Calculated properties

compound & case & theory & remark & ground-state Bader charge of Hf [e] & QTAIM charge of Hf in the presence of the core hole, including the hole's charge [e] \\
\hline
clean monoclinic HfO$_{2}$(001) slab & surface Hf atom (bonded to 6 O, and to C of the adsorbate; 1.1 Å below the adsorbate-free surface's top heavy atom) beside reacted AlMe2(OiPr) (split into C4H10AlO (on Hf and O) and CH3 (on Hf)), surface coverage 0.95 nm⁻² & r²SCAN on r²SCAN+rVV10 geometries & the surface is metastable, as it has a lower form; other products may be lower & 2.60 & 2.70 \\